Simulation summary

compound & symmetry & system & method & result \\
\hline
Sc4ZrN & C2/c & - & MACE-MPA-0 (machine-learned potential) & volume 19.9 Å³ per atom \\
CoIn$_{2}$TiO$_{6}$ & R3 & ε$_{biax}$ = +1.5% in the (0001) plane & HSE & net moment 0.30 μB per atom \\